DFT results

Al5Co6Ga (Cmmm) / r2SCAN (remark: doubtful: the average over energy may be far from the value at the Fermi level itself, and can even change the other way) / average DOS within approximately ±0.4 eV of the Fermi level: 0.479 states/eV per atom
Ba3NaO9Ta2 (P-3m1), neutral vacancy on the Ba sublattice (site 1 of 2), 30-atom cell / PBEsol (remark: doubtful: a reported test of magnetic order or of stability may not show what is said of it) / average DOS within approximately ±0.4 eV of the Fermi level: 0.596 states/eV per atom
AlGaNbTi (Pmmm), Zn-for-Al substitution, 1 in 8 / r2SCAN / average DOS within approximately ±0.4 eV of the Fermi level: 0.524 states/eV per atom
La3PSe2 (C2/m) / r2SCAN / average DOS within approximately ±0.4 eV of the Fermi level: 0.457 states/eV per atom